First-principles data

## clean (0001) facet of Ru, reaction C9H22NO3Si* → C9H21NO3Si + H* at a full inhibitor layer of (3-aminopropyl)triethoxysilane (bound by APTES → SiC9H22NO3* + ½ H2; 1.3 per nm²), 1.57 nm² cell
transition-state theory on rev-vdW-DF2//r²SCAN+rVV10 results
remark: r2SCAN+rVV10 missed its lab check on layers' densities and losses; faster ways of decomposing weren't searched; the loss may only thin the layer
log₁₀ of the net reaction rate per surface site (s⁻¹) at 150 °C, side reactions ignored: -13.8
log₁₀ of the net reaction rate per surface site (s⁻¹) at 250 °C, side reactions ignored: -6.8
log₁₀ of the net reaction rate per surface site (s⁻¹) at 350 °C, side reactions ignored: -2.1
log₁₀ of the net reaction rate per surface site (s⁻¹) at 450 °C, side reactions ignored: 1.3

## clean (110) facet of W, reaction AlMe2(OiPr) → AlMe(OiPr)* + Me* (AlMe2(OiPr) = isopropoxodimethylaluminium) at a full inhibitor layer of butanethiol (bound by BuSH → C4H9S* + ½ H2; 6.1 per nm²), 1.48 nm² cell, gas at 10 Pa
transition-state theory on r²SCAN+rVV10 results
remark: not checked against measurements; a higher saddle may lie on the way; from a constrained structure, not a true saddle; the inhibitors move aside, over an unknown barrier; with estimated vibrations
lg(A/s⁻¹) for the forward reaction of the adsorbed reactant, T = 250 °C: 10.7
log10 of the forward rate constant from the adsorbed state (s⁻¹) at 250 °C: -17.3